Calculated properties

amorphous InGaZnO4 of low density (5.53 g/cm³), metal with a share of the trapped electrons at an O vacancy holding one H (charge -1; with two electrons trapped on metals) | DFT (r2SCAN) (remark: such values missed their lab check; a learned potential made the glass; some sites may ionize in a larger cell; some sites aren't minima in HSE06; some sites include a lasting rearrangement of the glass; most sites are probably less stable than at charge +1) | average absolute value of e²qQ/h (C_Q) for ⁶⁷Zn at 12 such sites occupied by zinc 32.3 MHz | minimum magnitude of the ⁶⁷Zn quadrupolar coupling constant C_Q over 12 sites where that atom is Zn 17.5 MHz | largest absolute ⁶⁷Zn quadrupole coupling constant C_Q among 12 sites occupied by Zn 50.0 MHz | 1σ dispersion in the magnitude of C_Q (e²qQ/h) for ⁶⁷Zn over 12 zinc sites 10.1 MHz
amorphous In-Zn oxide (In:Zn = 2:1), metal with a share of the trapped electrons at an O vacancy holding one H (charge -1; with two electrons trapped on metals) | LAK on r2SCAN geometries (remark: such values missed their lab check; a learned potential made the glass; most sites may ionize in a larger cell; some sites aren't minima in HSE06; some sites include a lasting rearrangement of the glass; most sites are probably less stable than at charge +1) | average absolute value of e²qQ/h (C_Q) for ⁶⁷Zn at 5 such sites occupied by zinc 20.8 MHz | minimum magnitude of the ⁶⁷Zn quadrupolar coupling constant C_Q over 5 sites where that atom is Zn 10.5 MHz | largest absolute ⁶⁷Zn quadrupole coupling constant C_Q among 5 sites occupied by Zn 30.1 MHz | 1σ dispersion in the magnitude of C_Q (e²qQ/h) for ⁶⁷Zn over 5 zinc sites 8.7 MHz